We ran PBEsol on Cu₂Ni₅ [C2/m] and found that its spin polarisation near the Fermi level is -46.84 % and its largest spin moment on one atom is 0.514 μB.